| Compound | Symmetry | Method | Result | measured |
|---|---|---|---|---|
| CaGeTe2 | Pmn21 | r²SCAN+rVV10 | mass density 5.09 g cm⁻³; formation energy with respect to competing phases 60 meV atom⁻¹; cohesive energy E_c 3.76 eV atom⁻¹ | - |
| NpB₄ (neptunium tetraboride) | No. 127 | DFT (r2SCAN) | mass density 9.03 g cm⁻³; formation energy with respect to competing phases -104 meV atom⁻¹; cohesive energy E_c 6.42 eV atom⁻¹; electronic density of states at the Fermi level N(E_F) 0.21 per eV per atom | - |
| YHg₂ | No. 189 | DFT (PBEsol) | mass density 11.77 g cm⁻³; electronic density of states at the Fermi level N(E_F) 0.30 per eV per atom | - |
| IrSi₃As₃ | No. 36 | DFT (r2SCAN) | mass density 6.35 g cm⁻³; formation energy with respect to competing phases 29 meV atom⁻¹; cohesive energy E_c 4.57 eV atom⁻¹ | - |
| ZnIn₂GeN₄ | No. 7 | r²SCAN+rVV10 | mass density 6.65 g cm⁻³; formation energy with respect to competing phases 15 meV atom⁻¹; cohesive energy E_c 4.04 eV atom⁻¹ | - |
| MnP-type nickel monogermanide | - | DFT (r2SCAN) | mass density 8.20 g cm⁻³; formation energy with respect to competing phases -38 meV atom⁻¹; cohesive energy E_c 4.52 eV atom⁻¹; electronic density of states at the Fermi level N(E_F) 0.29 per eV per atom | - |
| Ga₄As₄H₄IBr₃ | No. 6 | r²SCAN+rVV10 | mass density 4.27 g cm⁻³; formation energy with respect to competing phases 31 meV atom⁻¹; cohesive energy E_c 2.87 eV atom⁻¹ | - |
| Lu3Sc4MgIr8 | P4/mmm | DFT (r2SCAN) | mass density 13.77 g cm⁻³; formation energy with respect to competing phases 7 meV atom⁻¹; cohesive energy E_c 6.49 eV atom⁻¹ | - |
| CsTlTi₄V₆O₂₄ | No. 4 | r²SCAN+U | mass density 3.66 g cm⁻³; formation energy with respect to competing phases -6 meV atom⁻¹ | - |
| Fe₂Ir₃Sn | No. 164 | DFT (r2SCAN) | mass density 15.20 g cm⁻³; formation energy with respect to competing phases 149 meV atom⁻¹; cohesive energy E_c 5.73 eV atom⁻¹; electronic density of states at the Fermi level N(E_F) 0.72 per eV per atom | - |
| RuP₄ (ruthenium tetraphosphide) | No. 15 | DFT (r2SCAN) | mass density 4.82 g cm⁻³; formation energy with respect to competing phases 18 meV atom⁻¹; cohesive energy E_c 4.48 eV atom⁻¹ | RuP4 (r (CdP4 type), P21/c): density 4.86 g/cm³ (298 K, X-ray density) |
| Ba₂PdV₂O₈ | No. 12 | DFT (r2SCAN) | mass density 4.45 g cm⁻³; formation energy with respect to competing phases 35 meV atom⁻¹; cohesive energy E_c 5.72 eV atom⁻¹ | - |